| formula | space group | method | lead of the best altermagnetic order over the best other [meV per magnetic atom] |
|---|---|---|---|
| Ca5 O12 V3 | Pnma | r²SCAN | -0.3 |
| Cr1 Ge1 O4 | I41md | r2SCAN+U | -97.7 |
| Co1 N1 Sr1 | P42/mmc | r²SCAN | -362.4 |
| O9 Sr1 V3 | C2221 | r2SCAN+U | -0.2 |